Computed values

Task: estimate the VASP (mBJ) result for the Ga₄As₃Sb model.
Answer: bimolecular recombination coefficient B 0.335 10⁻¹⁰ cm³/s, log10 of the direct electron-electron-hole Auger recombination coefficient -29.61 cm⁶/s and energy offset of the lowest satellite valley (X or L) 0.316 eV